DFT results

r2SCAN predicts that a neutral Nb-on-Al antisite defect (NbAl) in YNb$_{2}$Al$_{4}$ (I4/mmm) (28 atoms per supercell, pure elements as reference) has a defect formation energy of 1.57 eV.
PET-OMAD-S (machine-learned potential) predicts that a neutral Mo vacancy defect (VMo) (site 1 of 5) in WMo$_{8}$Pt$_{3}$ (P2/m) (24 atoms per supercell, pure elements as reference) has a defect formation energy of 2.52 eV.
SOGGA predicts that a neutral La vacancy defect (VLa) (14-fold site) in La$_{5}$SnGe$_{2}$ (Fmmm) (32 atoms per supercell, pure elements as reference) (remark: doubtful: it includes the strain energy of another functional's geometry) has a defect formation energy of 1.63 eV.
rVV10 predicts that a neutral S vacancy defect (VS) (site 5 of 6) in Sn$_{2}$S$_{3}$Te (P3m1) (48 atoms per supercell, pure elements as reference) has a defect formation energy of 1.41 eV.
PBEsol predicts that a neutral O vacancy defect (VO) in Y$_{2}$LuAlO$_{6}$ (R-3) (30 atoms per supercell, pure elements as reference) has a defect formation energy of 6.56 eV.
PBEsol gives a neutral Pd-on-Yb antisite defect (PdYb) in YbPd (Pm-3m) (supercell of 32 atoms, under palladium-rich conditions) a defect formation energy of -0.37 eV.
r2SCAN predicts that a neutral Pb-on-Se antisite in Pb2SeTe (P4/nmm) (32-atom cell, from the pure elements) has a defect formation energy of 2.78 eV.
HSE06 gives a neutral Sc vacancy defect (VSc) (next to 8 Ag and 6 Sc) in Mg$_{2}$Sc$_{3}$Ag$_{3}$ (C2/m) (32 atoms per supercell, pure elements as reference) (remark: doubtful: it includes the strain energy of another functional's geometry) a defect formation energy of 1.83 eV.
r2SCAN gives a neutral Mn vacancy defect (VMn) in WMn$_{2}$Pt$_{9}$ (P4/mmm) (24 atoms per supercell, pure elements as reference) a defect formation energy of 2.77 eV.
vdW-DF2 gives a neutral Xe interstitial in Sr2AuGa4Ge3 (P-4m2) (40-atom cell, from the pure elements) (remark: doubtful: it includes the strain energy of another functional's geometry) a defect formation energy of 7.08 eV.
PET-OMat-S+D3(BJ) (machine-learned potential) gives a neutral Ga vacancy defect (VGa) (site 1 of 2) in In$_{3}$GaSe$_{4}$ (P1) (32 atoms per supercell, pure elements as reference) a defect formation energy of 2.15 eV.
PET-OMat-S (machine-learned potential) predicts that a neutral Mo vacancy defect (VMo) in WMoCrC$_{3}$ (P3m1) (24 atoms per supercell, pure elements as reference) has a defect formation energy of 5.95 eV.
PBEsol predicts that a neutral Cd-on-Zn antisite defect (CdZn) (site 1 of 3) in Cd$_{5}$Zn$_{3}$Se$_{8}$ (Cm) (32 atoms per supercell, pure elements as reference) has a defect formation energy of 0.08 eV.
SOGGA predicts that a neutral Cl vacancy defect (VCl) (2-fold site) in PbCdOCl$_{2}$ (P2$_{1}$/c) (40 atoms per supercell, pure elements as reference) (remark: doubtful: it includes the strain energy of another functional's geometry) has a defect formation energy of 3.28 eV.
LDA gives a neutral Cu vacancy defect (VCu) in CsCu$_{4}$S$_{3}$ (P4/mmm) (32 atoms per supercell, pure elements as reference) (remark: doubtful: it includes the strain energy of another functional's geometry) a defect formation energy of 0.45 eV.
HSE06 gives a neutral Rh-on-In antisite defect (RhIn) in Rh$_{2}$PtIn (P4/mmm) (32 atoms per supercell, pure elements as reference) (remark: doubtful: it includes the strain energy of another functional's geometry) a defect formation energy of 1.64 eV.
HSE06 gives a neutral Te self-interstitial (Te$_{\mathrm{i}}$) in Y$_{2}$TeS (P6$_{3}$/mmc) (32 atoms per supercell, pure elements as reference) (remark: doubtful: it includes the strain energy of another functional's geometry) a defect formation energy of 3.35 eV.
SOGGA gives a neutral Ni-on-As antisite defect (NiAs) in SrNi$_{4}$SbAs$_{2}$ (P4/mmm) (32 atoms per supercell, pure elements as reference) (remark: doubtful: it includes the strain energy of another functional's geometry) a defect formation energy of 2.19 eV.
rev-vdW-DF2 predicts that a neutral Mo vacancy defect (VMo) (site 2 of 2) in TiMo$_{2}$Si$_{2}$C$_{5}$ (R3m) (40 atoms per supercell, pure elements as reference) (remark: doubtful: it includes the strain energy of another functional's geometry) has a defect formation energy of 3.14 eV.
r2SCAN predicts that a neutral H interstitial in Zr2NbSi2 (P4/mbm) (30-atom cell, from the pure elements) has a defect formation energy of -0.87 eV.
r2SCAN gives a neutral Mg-on-La antisite defect (MgLa) in MgLa$_{2}$Sn$_{9}$ (P4/mmm) (24 atoms per supercell, pure elements as reference) a defect formation energy of 2.56 eV.
LDA gives neutral O in an interstitial position (O$_{\mathrm{i}}$) in Mo$_{2}$STe$_{3}$ (P3m1) (24 atoms per supercell, pure elements as reference) (remark: doubtful: it includes the strain energy of another functional's geometry) a defect formation energy of -0.10 eV.
PBEsol predicts that a neutral N vacancy defect (VN) (site 2 of 4) in Mg$_{2}$SnGeN$_{4}$ (Pc) (32 atoms per supercell, pure elements as reference) has a defect formation energy of 2.66 eV.
BEEF-vdW predicts that a neutral Si vacancy defect (VSi) in MgNiSi (I4/mmm) (30 atoms per supercell, pure elements as reference) (remark: doubtful: it includes the strain energy of another functional's geometry) has a defect formation energy of 1.42 eV.